| crystal | space group | theory | result |
|---|---|---|---|
| sodium bismuth indium chloride (Na2BiInCl6) | #146 | r2SCAN shifted to the HSE06 gap+SOC | RI at 589 nm (polarization ⊥ c) 2.10; refractive index nc at 589 nm 2.11 |
| strontium gallium fluoride (Sr5Ga2F16) | #68 | DFT (r2SCAN) | ΔE_hull 4 meV atom⁻¹; cohesive energy Ec 5.04 eV per atom; mass density 4.33 g cm⁻³ |
| spinel CaCr2O4 | - | hybrid DFT (HSE06) | computed minimum vertical gap between the valence and conduction bands 4.49 eV |
| indium bismuth phosphide (In2BiP) | #122 | r2SCAN+rVV10 | formation energy per atom -0.16 eV per atom |
| intermetallic Hf2ZrCu | #123 | DFT (r2SCAN) | DOS(EF) (with SOC) 0.61 per eV per atom; binding energy per atom relative to free atoms (SOC included) 5.45 eV per atom |
| cobalt nitride (Co2N) | #65 | DFT (r2SCAN) | orbital-resolved DOS at EF for Co 3d (eV⁻¹ per Co atom) 0.37; orbital-resolved DOS at EF for N 2p (eV⁻¹ per N atom) 0.063 |
| intermetallic ScTi2Ni9 | #123 | DFT (r2SCAN) | electric field gradient Vzz at Sc 0.07 ×10²¹ V/m²; Sc-site field-gradient asymmetry parameter 0.00; abs(CQ) for Sc 0.358 MHz; highest Sc NQR frequency 0.077 MHz; electric field gradient Vzz at Ti -0.14 ×10²¹ V/m²; Ti-site field-gradient asymmetry parameter 0.00 |
| Cu5Zn5Ga2 | R-3m | DFT (r2SCAN) | absorption cross section per unit volume of a small sphere in water from 400 to 700 nm 13 μm²/μm³; absorption cross section per unit volume of a small sphere in water from 700 to 1350 nm 4.3 μm²/μm³ |